First-principles data

crystal	symmetry	system	functional	result	observed
triclinic Ti$_{3}$Ga$_{4}$O$_{12}$	P1	treated as non-magnetic	r²SCAN+U	D$_{calc}$ 4.78 g/cc	-
monoclinic Mn$_{4}$N$_{3}$	C2/m	-	DFT-r2SCAN	D$_{calc}$ 6.04 g/cc; formation energy with respect to competing phases 6 meV/atom; cohesive energy (E$_{coh}$) 4.48 eV atom⁻¹; DOS at the Fermi level 0.31 per eV per atom	-
monoclinic Co$_{3}$Sb$_{4}$	C2/m	-	r²SCAN+rVV10	D$_{calc}$ 8.70 g/cc; cohesive energy (E$_{coh}$) 3.75 eV atom⁻¹; DOS at the Fermi level 0.637 per eV per atom	-
SbO(AsO4)	C2/c	-	DFT-r2SCAN	D$_{calc}$ 4.89 g/cc; formation energy with respect to competing phases 9 meV/atom; cohesive energy (E$_{coh}$) 4.18 eV atom⁻¹	-
tetragonal Mo$_{2}$SiO$_{6}$	P4$_{2}$/mnm	-	DFT-r2SCAN	D$_{calc}$ 5.89 g/cc; formation energy with respect to competing phases 74 meV/atom; cohesive energy (E$_{coh}$) 6.00 eV atom⁻¹; DOS at the Fermi level 0.10 per eV per atom	-
rhombohedral HfY$_{2}$CaSe$_{6}$	R3	-	DFT-r2SCAN	D$_{calc}$ 5.20 g/cc; formation energy with respect to competing phases 64 meV/atom; cohesive energy (E$_{coh}$) 5.15 eV atom⁻¹	-
monoclinic AlSrO$_{2}$F	Cc	-	DFT-r2SCAN	D$_{calc}$ 3.48 g/cc; formation energy with respect to competing phases 143 meV/atom; cohesive energy (E$_{coh}$) 5.86 eV atom⁻¹	-
Tc4Os3Al	Pmma	-	DFT-r2SCAN	D$_{calc}$ 14.51 g/cc; formation energy with respect to competing phases 95 meV/atom; cohesive energy (E$_{coh}$) 6.76 eV atom⁻¹; DOS at the Fermi level 0.65 per eV per atom	-
tetragonal Ga$_{2}$CdTe$_{4}$	P$\bar{4}$2$_{1}$m	-	DFT-r2SCAN	D$_{calc}$ 5.55 g/cc; cohesive energy (E$_{coh}$) 2.70 eV atom⁻¹	Ga2CdTe4 (defect chalcopyrite, I-4): density = 5.77 g/cm³
orthorhombic Ti$_{2}$O$_{3}$	Immm	-	DFT-HSE06	D$_{calc}$ 4.30 g/cc	Ti2O3 (R-3c): density = 4.56 g/cm³
monoclinic IrLi$_{2}$TeSe$_{5}$	P2$_{1}$/c	-	DFT-r2SCAN	D$_{calc}$ 6.26 g/cc; formation energy with respect to competing phases 28 meV/atom; cohesive energy (E$_{coh}$) 3.40 eV atom⁻¹; DOS at the Fermi level 0.36 per eV per atom	-
monoclinic RuMnMg$_{2}$N$_{4}$	Cm	-	DFT-r2SCAN	D$_{calc}$ 5.76 g/cc; formation energy with respect to competing phases 51 meV/atom; cohesive energy (E$_{coh}$) 4.58 eV atom⁻¹	-